Simulation summary

r²SCAN+rVV10 predicts that the KCl (110)/Ag3AsS3 (11-20) interface has an interface separation energy of 0.479 J m-2, a closest atomic contact across the interface of 2.54 Å and an interface dipole Δ of -1.25 eV. r²SCAN+rVV10 with HSE06 band edges gives a ThNi2 (0001) contact on SrO (100), lattice match 2 (remark: this method failed a lab check: a barrier's change between two metals on one substrate) an electron Schottky barrier of 1.73 eV and a hole Schottky barrier of 3.04 eV.